Simulation summary

[r²SCAN+D3(BJ)] C7H3F2As (P21/m): incompressibility = 8 GPa
[DFT-PBEsol] RhTa (Pmma): incompressibility = 260 GPa
[DFT (LDA)] CuGa2PS2 (I-4m2): incompressibility = 93 GPa
[Stillinger-Weber (force field)] HgCd3Se2Te2 (Amm2): incompressibility = 47 GPa
[SevenNet-0 (machine-learned potential)] BiLu2O2 (I4/mmm): incompressibility = 81 GPa
[DFT-PBEsol] LuNiC2 (P4/nmm): incompressibility = 196 GPa
[DFT-PBEsol] Sc2PSe (Pmmn), in the Sc2AsSe lattice: incompressibility = 79 GPa
[SevenNet-l3i5 (machine-learned potential)] CdSr2H6 (I4/mmm) (remark: doubtful: it relaxed to a cell whose proportions differ from the given one's by over 8%): incompressibility = 37 GPa
[DFT (r2SCAN)] Cd2Zn4Ru (I4/mmm): incompressibility = 105 GPa
[DFT (r2SCAN)] Ni7Si (P-6m2) (remark: doubtful): incompressibility = 222 GPa
[PET-OMat-S (machine-learned potential)] CuV2Ti (P4mm): incompressibility = 136 GPa
[DFT (r2SCAN)] Ca3BaS4 (P4/mmm), in the BaSr3S4 lattice: incompressibility = 32 GPa